Calculated properties

the gas-phase ligand-exchange reaction WCl6 + SiH3N(CH3)2 → W(N(CH3)2)Cl5 + SiH3Cl was studied in PW6B95-D3(BJ)//ωB97X-D3(BJ) (remark: not checked against measurements), where its reaction enthalpy at 298 K equals -77.8 kJ/mol.
Within rev-vdW-DF2, SiHF* → SiH* + F* on the Si-terminated NiSi2(111) surface (remark: not checked against measurements) is found to have a reaction energy (each species adsorbed separately) of -0.25 eV.
An O atom (bonded to 3 In and 1 Zn; 3.29 Å from the defect) at interstitial H (charge -1; as H on metal; nearest metals Zn at 1.8 Å, In at 1.9 Å, Zn at 2.0 Å, Zn at 3.0 Å and In at 3.1 Å) in a-In-Zn-O (cation ratio In:Zn = 1:1) was studied in r2SCAN meta-GGA (remark: not checked against measurements; a learned potential made the glass; it may ionize in a larger cell; usually not the lowest form at this charge; without the cell's charged background, about 0.2 eV higher per unit of positive charge; with the core hole its sign may differ), where its initial-state O 1s binding-energy shift (relative to its element's mean in the defect-free film) equals 0.59 eV and its initial-state O 1s binding-energy shift (relative to the same atom without the defect) equals 0.06 eV.
the coincidence interface of Si-terminated CoSi2(111) with N-terminated wurtzite AlN(000-1) (matched at 9:13 surface cells, rotated by 13.9°, AlN strained by 0.7% and 0.7%) was studied in r2SCAN meta-GGA (remark: this method missed its lab check; an idealized interface), where its work of separation (each face keeping its interfacial atoms) equals 3.28 J/m².
An In atom (neighbours O at 2.10, 2.18, 2.21 and 2.21 Å; nearest metal In at 3.06 Å; 1.88 Å from the defect) with the most spin in its sphere at an O vacancy holding one H (charge 0; as H on metal; the missing O was bonded to 3 In; nearest metals In at 1.9 Å, In at 2.1 Å, In at 2.5 Å, Zn at 2.6 Å and In at 3.6 Å) in a-InGaZnO (In:Ga:Zn = 3:1:1) was studied in r2SCAN meta-GGA (remark: not checked against measurements; a learned potential made the glass; this method's Ga and In couplings were 30 to 70% too small in two measured radicals; the isotropic part lacks core polarization; this form is never the stable one in HSE06), where its isotropic ¹¹⁵In hyperfine coupling equals 2537 MHz, its principal ¹¹⁵In hyperfine value (smallest in size) equals 2456 MHz, its principal ¹¹⁵In hyperfine value (middle in size) equals 2457 MHz and its principal ¹¹⁵In hyperfine value (largest in size) equals 2699 MHz.
an O vacancy near the interface of amorphous Al2O3 on bixbyite In2O3(001) (0.1 Å into the bixbyite In2O3 from interface 2, total charge 0, reaction: the O vacancy + H2 → 2 H on its cations) was studied in HSE06 hybrid DFT (remark: one path at one site in one model; may include a change elsewhere in the stack; not checked against measurements), where its energy of the initial state relative to the neutral site alone and H2 in the gas equals 0.98 eV and its energy of the final state relative to the neutral site alone and H2 in the gas equals 0.42 eV.
Within ωB97M-V//ωB97X-D3(BJ), the gas-phase dissociation Ru(allyl)2(CO)2⁺ → Ru(allyl)(CO)2⁺ + allyl (remark: not checked against measurements) is found to have a dissociation energy at 0 K of 2.10 eV.
Within transition-state theory on r2SCAN+rVV10 (no better than guessing on published processes), the initial uptake of HfI4 after the inhibitor acetylacetone (enol) (100 Pa; a layer with a one-molecule gap in each cell wherever it stays) on pristine W(110) compared to a-SiO2 with a surface OH density of 4.1 per nm² (precursor at 10 Pa) (remark: this method missed its lab check on sticking probabilities; first steps on ideal surfaces, not a film's selectivity; one patch of a glass that a learned potential made; the reference surface relaxed to a lower form; the slab has a lower form; this approach missed its lab check on selectivity; uptake on W(110) may be too high) is found to have a log10 of the uptake rate on W(110) over that on SiO2 (150 °C) of 0.0, a log10 of the uptake rate on W(110) over that on SiO2 (250 °C) of 0.0 and a log10 of the uptake rate on W(110) over that on SiO2 (350 °C) of 0.0.
Ta(NH)I* + H* → Ta(NH)* + HI* on the N-terminated ε-TaN(10-11) surface was studied in harmonic transition-state theory on r2SCAN+rVV10//rev-vdW-DF2 (remark: the same calculation in rev-vdW-DF2 missed its lab check on barriers; only an estimate, as no saddle converged), where its log10 of the forward rate constant in s⁻¹ (200 °C, per site at unit coverages) equals -16.0, its log10 of the forward rate constant in s⁻¹ (300 °C, per site at unit coverages) equals -10.7 and its log10 of the forward rate constant in s⁻¹ (400 °C, per site at unit coverages) equals -7.0.
Within RPBE on r2SCAN geometries, Pd diffusing by the vacancy mechanism in intermetallic CuAl2 (space group I4/mcm) (on Al's site, paired with a vacancy of Al) (remark: the same calculation in r2SCAN missed its lab check) is found to have an activation energy of diffusion at a fixed vacancy concentration of 0.52 eV.
The reaction Al* + F* + CH4(g) → Al(CH3)* + HF(g) at a top Al atom (originally bonded to 3 O and 3 F) on fluorinated α-Al2O3(0001) with 15.3 F/nm² (1.37 nm² cell) was studied in r2SCAN+rVV10 (remark: not checked against measurements), where its reaction energy of the ligand's uptake equals 3.02 eV.
interstitial O near the interface of amorphous HfO2 on amorphous In3GaZn2O8 (1.8 Å into the amorphous In3GaZn2O8 from interface 1, bonded to 1 Hf + 1 O at charge +2, bonded to 1 Hf + 2 Zn at charge -2) was studied in HISS (remark: one site in one model; its depth differs with its charge; the same calculation in HSE06 missed its lab check), where its transition level above valence band of amorphous In3GaZn2O8 (0/-2) equals 2.15 eV.
Within ωB97X-D3(BJ), gaseous SnMe3(CH2Ph)⁺ (doublet, cation of: (benzyl)trimethyltin) is found to have a zero-point energy of 6.199 eV.
Within harmonic transition-state theory on r2SCAN+rVV10//rev-vdW-DF2, Al(C2H5)2Cl* → Al(C2H5)2* + Cl* on Al/Co-terminated CoAl(110) (remark: the same calculation in rev-vdW-DF2 missed its lab check on barriers; the slab's lower magnetic state isn't used) is found to have a log10 of the forward rate constant in s⁻¹ (200 °C) of 11.9, a log10 of the forward rate constant in s⁻¹ (300 °C) of 12.1, a log10 of the forward rate constant in s⁻¹ (400 °C) of 12.2, a log10 of the backward rate constant in s⁻¹ (300 °C, per site at unit coverages) of 8.4 and a log10 of the reaction probability per collision from the gas (300 °C) of 0.0.
Sr dopant on the Zr site at the 180° (010) domain wall in orthorhombic Pca2_1 ZrO2 (with the tetragonal pattern kept and the polar layers in register, charge -2, defect at (0, 0, 0) of the non-polar parent's cell, one defect per 54 Å² of wall) was studied in LDA on r2SCAN+rVV10 geometries (remark: not checked against measurements; the periodic cell distorts the wall's potential step; uncorrected for its images' field, which can attract the wall), where its size of its energy difference between the two domains equals 0.001 eV.
A Ga atom (bonded to 4 O; 3.52 Å from the defect) at an O vacancy (charge 0; the missing O was bonded to 1 Ga and 2 Zn; nearest metals Zn at 1.8 Å, Zn at 2.4 Å, Ga at 3.5 Å, Zn at 3.6 Å and Zn at 3.6 Å) in non-crystalline InGaZnO4 was studied in HSE06 on r2SCAN geometries (remark: such values missed their lab check; a learned potential made the glass; it may ionize in a larger cell; includes a lasting rearrangement of the glass), where its quadrupole coupling C_Q of ⁷¹Ga equals 8.7 MHz.